{"formula": "K1 Nb2 O6 Rb1", "sg": "P4/mmm, no. 123", "case": "[001] axis strained uniaxially by -0.8%", "xc": "DFT-PBEsol", "average electron effective mass [mₑ]": 0.38}